DFT results

Ti4CO5 (space group C2/m) | r²SCAN+U | average Bader charge of Ti: 2.09 e | average Bader charge of C: -1.94 e | average Bader charge of O: -1.28 e
Cs2RbTl3I6 (space group C2/m) | r²SCAN+rVV10 | formation enthalpy: -1.2 eV atom⁻¹
MgAl2VO6 (space group P1) | DFT-HSE06 | highest V on-site moment magnitude within atom-centered spheres: 0.77 Bohr magnetons
KHg(HF2)F4 (space group P-1) | DFT-r2SCAN | band gap Eg neglecting spin-orbit coupling (r2SCAN): 1.29 eV
Hf5In2Al (space group I4/mmm) | DFT-r2SCAN | Hf 5d PDOS at EF (states/eV/Hf atom): 0.96 | In 5s PDOS at EF (states/eV/In atom): 0.029 | In 5p PDOS at EF (states/eV/In atom): 0.37 | Al 3p PDOS at EF (states/eV/Al atom): 0.40
NaLi3Th2Se6 (space group C2/m) | DFT-r2SCAN | electron effective mass m*: 0.84 m_e
CrNi9Al2 (space group P4/mmm) | DFT-r2SCAN | unscreened free-electron (Drude) plasma energy: 2.77 eV | lowest principal unscreened plasma frequency: 2.13 eV | ħω of the lowest plasmon: 13.21 eV | quasi-static Q_LSPR (−ε1/ε2) at 633 nm: 0.46 | percentage of solar radiation absorbed by an opaque slab: 32 % | luminous transmittance T_lum for a 10 nm thin film: 17 %
NbVTe4 (space group P2/m) | r²SCAN+rVV10 (remark: metallic, and in good metals electrons carry most of the heat) | Pugh's ductility index (B/G): 1.65 | compressional wave velocity: 2.93 km s⁻¹ | transverse sound velocity: 1.69 km s⁻¹ | Debye sound velocity vD: 1.88 km s⁻¹ | characteristic Debye temperature Θ: 186 K | minimum lattice thermal conductivity κ_min: 0.39 W/m·K
BaAg2GeSe2S2 (space group C2) | r²SCAN+rVV10 | conduction-band effective mass at 14° from the c axis: 0.37 m_e | me* along b: 0.41 m_e | conduction-band effective mass 14° off the bc-plane normal: 0.46 m_e
Nb4Au (space group Fmmm) | DFT-r2SCAN | Nb 4d PDOS at EF (states/eV/Nb atom): 0.88 | Au 5d PDOS at EF (states/eV/Au atom): 0.15
Ca2CoIn8 (space group P4/mmm) | DFT-r2SCAN | Ca 3d PDOS at EF (states/eV/Ca atom): 0.33 | Co 3d PDOS at EF (states/eV/Co atom): 0.86 | In 5s PDOS at EF (states/eV/In atom): 0.061 | In 5p PDOS at EF (states/eV/In atom): 0.25
La6Zn5Sb (space group Cmmm) | DFT-r2SCAN | V/N: 27 Å^3/atom
SrAu2Zn (space group Pnma) | DFT-r2SCAN | strontium electric field gradient (Vzz): -3.01 ×10²¹ V/m² | EFG asymmetry (Sr): 0.87 | magnitude of CQ(Sr): 22.2 MHz | frequency of the uppermost Sr NQR line: 3.46 MHz | zinc electric field gradient (Vzz): 5.30 ×10²¹ V/m² | EFG asymmetry (Zn): 0.13
Fr2NaTiF6 (space group C2/m) | r²SCAN+U | E_above_hull: 0.0 meV per atom | calculated density: 5.73 g/cc | DFT+SOC formation energy: -3.324 eV atom⁻¹
RbIrCdH6 (space group P312) | DFT-r2SCAN | me* in the ab plane: 1.2 m_e | electron m* (∥ c): 0.94 m_e
SrCu4Al4 (space group I4/m) | DFT-r2SCAN | formation enthalpy: -0.2 eV atom⁻¹
RbAlF4 (space group Pmmn) | DFT-r2SCAN | shear modulus μ: 34.9 GPa | modulus of elasticity in tension: 85.0 GPa | Poisson's ratio ν: 0.22 | calculated density: 3.82 g/cc | bulk modulus −V(∂P/∂V): 50.2 GPa | universal elastic anisotropy index: 0.67
Rb2YTe3O12 (space group R-3m) | DFT-HSE06 | computed band gap: 0.0 eV
YZr2N3 (space group I4/mmm) | DFT-r2SCAN | σ_abs/V for a small spherical nanoparticle in water at λ = 400–700 nm: 49 μm²/μm³ | σ_abs/V for a small spherical nanoparticle in water at λ = 700–1350 nm: 2.6 μm²/μm³
VNi6Ga (space group P4/mmm) | DFT-r2SCAN | magnitude of CQ(Ga): 1.99 MHz | frequency of the uppermost Ga NQR line: 0.995 MHz
MnPd5Cu4 (space group P4/mmm) | DFT-r2SCAN | maximum spin moment within an atomic sphere: 4.13 Bohr magnetons
Sr2Pt4Ga3As (space group P-4m2) | DFT-r2SCAN | CIELAB lightness: 83 | CIE 1976 a* coordinate: 0.00 | b* value: 11 | CIE 1976 a,b chroma: 11
NaPbVCl6 (space group P312) | DFT-HSE06 | computed smallest valence-to-conduction band separation at the same k-point: 2.86 eV | computed band-gap energy (incl. SOC): 2.84 eV
K3LiMg2Cl8 (space group P-3m1) | r²SCAN+rVV10 | average QTAIM atomic volume of K: 22.8 Å3 | average QTAIM atomic volume of Li: 3.6 Å3 | average QTAIM atomic volume of Mg: 5.8 Å3 | average QTAIM atomic volume of Cl: 36.3 Å3